Simulation summary

rev-vdW-DF2 predicts that H2 on Ru/Si-terminated RuSi(110) (CsCl type) with 14.4 H/nm² precoverage (0.97 nm² surface supercell) has an intra-adsorbate H–H bond length of 0.75 Å. rev-vdW-DF2 predicts that H2 adsorbed on Si-terminated Mo3Si(110) precovered with 14.8 O per nm² (1.35 nm² cell) (remark: the surface itself rearranges; the layer rearranges into a lower form than its reference) has an intra-adsorbate H–H bond length of 0.75 Å.